Simulation summary

Crystal  Symmetry  Theory  Remark  Formation energy per atom [eV/atom]
HfZr₂GeS₈  Pmm2  r²SCAN  doubtful: it includes the strain energy of another functional's geometry  -1.30
BaAlGe  P-6m2  MACE-MPA-0 (machine-learned potential)  -  -0.48
GaBNP  R3m  SevenNet-l3i5+D3(BJ) (machine-learned potential)  -  -0.44
ordered LiTa₀.₅Nb₀.₅O₃  C2  PBEsol  doubtful: it includes the strain energy of another functional's geometry  -2.73
NiPd  Pm-3m  MACE-MPA-0 (machine-learned potential)  -  0.08
Ba2FeTaO6  P4/mmm  PBEsol  -  -2.69
Si3C2Ge  Pm  PET-OMat-S (machine-learned potential)  -  0.18
Cd2TeS  Cm  rev-vdW-DF2  doubtful: it includes the strain energy of another functional's geometry  -0.52